DFT results

Q: What does transition-state theory on HSE06-D3(BJ)//r2SCAN+rVV10 give for TaCl5 adsorbed on a full inhibitor layer of (dimethylamino)trimethylsilane (bound by SiMe3(NMe2) + H* → SiC3H9* + C2H7N; 2.8 per nm²) on amorphous SiO2 with 4.1 OH per nm² (1.45 nm² cell, gas at 10 Pa) (remark: not checked against measurements; one patch of a glass that a learned potential made; the slab has a lower form; with estimated vibrations)?
A: The log10 of the fractional coverage of physisorbed or chemisorbed intact molecules in equilibrium with the gas at 400 °C, not counting reactions is -8.6.

Q: What does r2SCAN+rVV10 give for 2,3-dimethyl-1,3-butadiene adsorbed on hydroxylated α-Al2O3(0001), with 15.3 bridging OH per nm² (coverage 0.73 per nm², intact)?
A: The adsorbate charge state from Bader charge analysis (net charge, electron gain negative) is 0.03 e and the E$_{vac}$(after adsorption) − E$_{vac}$(before adsorption) is -0.04 eV.

Q: What does r²SCAN give for an O atom (neighbours Zn at 1.92 Å (which has 3 O), In at 2.14 Å (5 O), Zn at 2.25 Å (4 O), In at 2.37 Å (3 O); 2.11 Å from the defect) at an O vacancy holding one H (charge -1; as H on metal; the missing O was bonded to 1 In, 1 Ga and 1 Zn; nearest metals Zn at 1.6 Å, Ga at 2.1 Å, In at 2.7 Å, In at 3.6 Å and In at 3.7 Å) in amorphous InGaZnO4 of low density (5.24 g/cm³) (remark: not checked against measurements; a learned potential made the glass; metals trap two of the electrons, and in HSE06 such forms are almost never as stable as charge +1; includes a lasting rearrangement of the glass; without the cell's charged background, about 0.2 eV higher per unit of positive charge; with the core hole its sign may differ)?
A: The initial-state O 1s core-level binding energy shift relative to the O average in the defect-free film is 0.40 eV and the initial-state O 1s core-level binding energy shift relative to the same atom in the defect-free structure is 0.68 eV.

Task: estimate the transition-state theory on r2SCAN+rVV10 result for the reaction HfCl4 → HfCl3* + Cl* at a full inhibitor layer of (dimethylamino)trimethylsilane (bound by SiMe3(NMe2) + H* → SiC3H9* + C2H7N; 2.5 per nm²), less one molecule per cell, on OH-terminated amorphous HfO$_{2}$ (6.7 OH nm⁻²) (1.19 nm² cell, gas at 10 Pa) (remark: not checked against measurements; an unconfirmed saddle; in the adsorbed product the ligand only bridges to the surface; one patch of a glass that a learned potential made; with estimated vibrations).
Answer: log10(k$_{rev}$/s⁻¹) at 250 °C 5.3

Q: What does rev-vdW-DF2 give for c-C(CHCH)CCCHCHCH/Mo(321)?
A: The shortest C–Mo bond length between adsorbate and surface is 2.15 Å, the shortest H–Mo bond length between adsorbate and surface is 1.98 Å, the length of the C–H bond in the adsorbed state is 1.16 Å and the longest carbon-carbon bond length in the adsorbate is 1.48 Å.

Q: What does r²SCAN give for indium monophosphide (space group No. 216) (in shear on (110) along [1-10], other stresses relaxed)?
A: The change in volume when sheared to 1.4% strain is 0.0 %, the change in volume when sheared to 3.5% strain is -0.1 %, the change in volume when sheared to 7% strain is -0.2 %, the change in volume when sheared to 10.5% strain is -0.3 %, the change in volume when sheared to 14% strain is -0.6 % and the change in volume when sheared to 17.5% strain is -1.0 %.

Task: estimate the B2GP-PLYP-D3(BJ)//ωB97X-D3(BJ) result for the gas-phase ion-pair formation e⁻ + TiCpH → TiH⁺ + Cp⁻ + e⁻ (remark: not checked against measurements).
Answer: E$_{th}$ (thermochemical, 0 K) 9.19 eV

Task: estimate the PBEsol result for Mn on Ru's site at the basal ⟨a⟩ edge dislocation in Ru (space group P63/mmc) (Burgers vector 1/3⟨11-20⟩, line along ⟨1-100⟩, glide plane (0001), one defect per 9.3 Å of line) (remark: the same calculation in r2SCAN missed its lab check in other metals).
Answer: binding energy to the dislocation (positive = attractive) 0.47 eV